Crystal, System, Functional, Remark, Tensile (+) or compressive (−) surface stress along the cell's 5.04 Å axis [N/m], "τ⊥ (surface stress normal to the 5.04 Å cell edge, tension positive) [N/m]"
"free-standing Hf0.5Zr0.5O2 slab (parent phase: polar orthorhombic Pca21, orientation: (001), cation layers: 6)", "polar axis c, Hf and Zr in alternate planes, 1×2 cell, with 1 × (O²⁻ added on the positive face and O²⁻ taken off on the negative face) per 53 Å² cell", r2SCAN+rVV10, not checked against measurements; it may have no barrier to the lower form; only metastable, -0.02, 1.63